Simulation summary

[Ce(H2PO4)(H2O)8]3+ in water, tricapped trigonal prismatic, singlet, ligand bound by 1 phosphoryl O, protonated at phosphoryl O ×2; ligand, in any protonation state: phosphate by ωB97M-V/SMD//B3LYP-D4 with no outer waters => intrinsic atomic orbital partial charge on cerium 1.50 e, Σq_IAO over the H2PO4 ligand -0.34 e, average intrinsic atomic orbital (IAO) charge per coordinated water molecule 0.23 e, IAO partial charge of the most positively charged hydrogen atom 0.448 e
aqueous species Ce(O2)(H2O)6²⁺, distorted dodecahedral, singlet, ligand bound by 2 O; ligand, in any protonation state: peroxide by ωB97M-V/SMD//B3LYP-D4 with no outer waters (remark: a structure keeps a stray imaginary mode) => intrinsic atomic orbital partial charge on cerium 1.44 e, Σq_IAO over the O2 ligand -0.64 e, average intrinsic atomic orbital (IAO) charge per coordinated water molecule 0.20 e, IAO partial charge of the most positively charged hydrogen atom 0.436 e
aqueous [Ce(SO4)2(H2O)5], distorted capped square antiprismatic, singlet, ligand bound by 4 sulfuryl O; ligand, in any protonation state: sulfate by ωB97M-V/SMD//B3LYP-D4 with no outer waters => intrinsic atomic orbital partial charge on cerium 1.34 e, ⟨q_IAO(SO4)⟩ per ligand -1.18 e, average intrinsic atomic orbital (IAO) charge per coordinated water molecule 0.20 e, IAO partial charge of the most positively charged hydrogen atom 0.436 e
[Ce(C2H3O2)2(H2O)6]⁺ in aqueous solution, capped square antiprismatic, doublet, ligand bound by 3 carboxyl O; ligand, in any protonation state: acetate by ωB97M-V/SMD//B3LYP-D4 with no outer waters => intrinsic atomic orbital partial charge on cerium 1.43 e, mean intrinsic atomic orbital charge per acetate ligand -0.62 e, average intrinsic atomic orbital (IAO) charge per coordinated water molecule 0.13 e, IAO partial charge of the most positively charged hydrogen atom 0.427 e, electron spin population at the cerium centre 1.01